crystal & system & method & remark & Cu 2p3/2 BE shift from the substrate signal [eV] & initial-state term of ΔE$_B$(Cu 2p3/2) relative to the substrate line [eV] & final-state relaxation term in BE(Cu 2p3/2) − BE(substrate Cu 2p3/2) [eV] \\
\hline
clean (111) surface of Cu$_2$O & surface Cu atom (bonded to O, and to O of the adsorbate; 0.6 Å below the adsorbate-free surface's top heavy atom) beside reacted MeSO3H (split into CH3O3S (on Cu) and H (on O)), surface concentration Γ = 0.81 nm⁻² & r²SCAN ΔSCF on r²SCAN+rVV10 geometries & its lab check passed, but had no case like this; another termination may be more stable; the surface is metastable, as it has a lower form; includes a rearrangement of the slab; other products may be lower; less sure for a transition metal in a compound & 0.21 & -0.14 & 0.35 \\